{"formula": "Si: the Si(001) surface with 1 P and 1 H added, and 3 Si removed, structure ff92e6", "xc": "PBEsol", "total energy change from the initial state [eV]": -2.55}